DFT results

[transition-state theory on r²SCAN+rVV10] amorphous Al2O3 with 7.2 OH per 100 Å² of surface, Mo(CO)6 adsorbed on a full inhibitor layer of CF3COOH (bound by CF3COOH + OH* → C2O2F3* + H2O; 3.6 per nm²), 1.11 nm² supercell, gas pressure 10 Pa (remark: not checked against measurements; one patch of a glass that a learned potential made; the slab has a lower form; with estimated vibrations): log10 of the equilibrium fractional coverage of the molecular (non-dissociated) precursor state at 250 °C, ignoring its reactions = -7.3
[transition-state theory on r²SCAN+rVV10] methylated amorphous SiO2 (a model of SiOCH), with 2.8 Si-CH3 and 1.4 OH per nm², benzotriazole adsorbed, 1.45 nm² cell, gas at 10 Pa (remark: not checked against measurements; one patch of a glass that a learned potential made; the slab may have a lower form): log10 of the equilibrium fractional coverage of the molecular (non-dissociated) precursor state at 250 °C, ignoring its reactions = -5.2
[transition-state theory on rev-vdW-DF2//r²SCAN+rVV10] clean (100)-oriented TiN surface, bis(cyclopentadienyl)dihydridomolybdenum adsorbed on a full inhibitor layer of aniline (bound by aniline → C6H6N* + ½ H2; 4.5 per nm²), less one molecule per cell,, 1.78 nm² supercell, gas pressure 10 Pa (remark: not checked against measurements; with estimated vibrations): log10 of the equilibrium fractional coverage of the molecular (non-dissociated) precursor state at 250 °C, ignoring its reactions = -10.2
[transition-state theory on rev-vdW-DF2//r²SCAN+rVV10] amorphous Si3N4 with surface densities of 4.3 NH2 and 4.3 NH per nm², methanethiol adsorbed, 1.16 nm² supercell, gas pressure 10 Pa (remark: not checked against measurements; one patch of a glass that a learned potential made; the slab has a lower form): log10 of the equilibrium fractional coverage of the molecular (non-dissociated) precursor state at 250 °C, ignoring its reactions = -6.8
[transition-state theory on optB88-vdW//r²SCAN+rVV10] bare W(110) surface, (cyclopentadienyl)tris(dimethylamido)hafnium adsorbed on a full inhibitor layer of benzaldehyde (bound by benzaldehyde → C7H5O* + ½ H2; 2.0 per nm²), 1.48 nm² supercell, gas pressure 10 Pa (remark: not checked against measurements; with estimated vibrations): log10 of the equilibrium fractional coverage of the molecular (non-dissociated) precursor state at 250 °C, ignoring its reactions = -6.3
[transition-state theory on r²SCAN+rVV10] bare Ru(0001), triethylaluminium adsorbed on a full inhibitor layer of (dimethylamino)trimethylsilane (bound by SiMe3(NMe2) → SiC5H14N* + ½ H2; 1.9 per nm²), less one molecule per cell,, 1.57 nm² cell, gas at 10 Pa (remark: not checked against measurements; with estimated vibrations): log10 of the equilibrium fractional coverage of the molecular (non-dissociated) precursor state at 250 °C, ignoring its reactions = 0.0
[transition-state theory on rev-vdW-DF2//r²SCAN+rVV10] amorphous HfO2 with 6.7 OH per nm², FC6H4NH2 adsorbed, 1.19 nm² cell, gas at 10 Pa (remark: not checked against measurements; one patch of a glass that a learned potential made): log10 of the equilibrium fractional coverage of the molecular (non-dissociated) precursor state at 250 °C, ignoring its reactions = -3.8
[transition-state theory on rev-vdW-DF2//r²SCAN+rVV10] bare Mo(110) surface, HfCl4 adsorbed on a full inhibitor layer of pyridine (bound by pyridine → C5H4N* + ½ H2; 4.6 per nm²), 1.54 nm² supercell, gas pressure 10 Pa (remark: not checked against measurements; with estimated vibrations): log10 of the equilibrium fractional coverage of the molecular (non-dissociated) precursor state at 250 °C, ignoring its reactions = -11.1
[transition-state theory on rev-vdW-DF2//r²SCAN+rVV10] bare Cu(111) surface, HfCl4 adsorbed on a full inhibitor layer of 2,2,6,6-tetramethyl-3,5-heptanedione (enol) (bound by Hthd → C11H19O2* + ½ H2; 1.3 per nm²), 1.48 nm² supercell, gas pressure 10 Pa (remark: not checked against measurements; the inhibitors move aside, over an unknown barrier; with estimated vibrations): log10 of the equilibrium fractional coverage of the molecular (non-dissociated) precursor state at 250 °C, ignoring its reactions = -8.8
[transition-state theory on rev-vdW-DF2//r²SCAN+rVV10] amorphous Ta2O5 with 4.7 OH per 100 Å² of surface, bis(ethylcyclopentadienyl)ruthenium adsorbed on a full inhibitor layer of bis(dimethylamino)dimethylsilane (bound by SiMe2(NMe2)2 + H* → SiC4H12N* + C2H7N; 3.1 per nm²), less one molecule per cell,, 1.27 nm² supercell, gas pressure 10 Pa (remark: not checked against measurements; one patch of a glass that a learned potential made; the slab has a lower form; with estimated vibrations): log10 of the equilibrium fractional coverage of the molecular (non-dissociated) precursor state at 250 °C, ignoring its reactions = -8.7
[transition-state theory on r²SCAN+rVV10] a-MoO3 surface (4.1 OH nm⁻²) representing the native oxide of molybdenum, tetrakis(dimethylamido)hafnium adsorbed on a full inhibitor layer of (dimethylamino)trimethylsilane (bound by SiMe3(NMe2) + H* → SiC3H9* + C2H7N; 2.7 per nm²), 1.46 nm² supercell, gas pressure 10 Pa (remark: not checked against measurements; one patch of a glass that a learned potential made; with estimated vibrations): log10 of the equilibrium fractional coverage of the molecular (non-dissociated) precursor state at 250 °C, ignoring its reactions = -8.3